First-principles data

InGaWO₆ in P3̄1c, uniaxial [0001] strain of -1.5%, laterally clamped | HSE06 | calculated E_g 4.1 eV
V4CoNi3Si4 in Pmm2, at 6 GPa | HISS | calculated E_g 0.0 eV
Ta2Cr3Fe in R-3m | LAK | calculated E_g 0.0 eV
Ag₄Mg₅Tl in P4/mmm, (001)-plane biaxial strain: +4.5%, cell clamped out of plane | r2SCAN | calculated E_g 0.0 eV